Calculated properties

Task: estimate the scalar-relativistic r2SCAN result for an isolated Co⁰–Pd⁰ atom pair (lowest electronic state found, interaction energy divided by the bare nuclear Coulomb repulsion) (remark: not checked against measurements; r2SCAN's free Co atom has a configuration that isn't the lowest in CCSD(T)).
Answer: screening function (1.5 Å apart) 0.000761, screening function (1.6 Å apart) 0.000409, screening function (1.8 Å apart) -2.31e-05 and screening function (2 Å apart) -0.000225